{"compound": "LiBaH₃", "space_group": "Pm3̄m, #221", "method": "PBE0@PBE", "theoretical direct band gap [eV]": 4.189}
{"compound": "TeSe₅", "space_group": "C2, #5", "system": "at 1.5 GPa", "method": "r²SCAN", "theoretical direct band gap [eV]": 0.720}
{"compound": "ordered In₀.₂₅Ga₀.₇₅Se₀.₆₂₅S₀.₃₇₅", "space_group": "P3m1, #156", "system": "-1.5% biaxial strain parallel to (0001)", "method": "HSE06@PBE", "theoretical direct band gap [eV]": 1.768}
{"compound": "MgCd₂S₃", "space_group": "P6₃mc, #186", "system": "ε_biax = +2% in the (101̄0) plane, all other strains zero", "method": "LDA", "theoretical direct band gap [eV]": 1.148}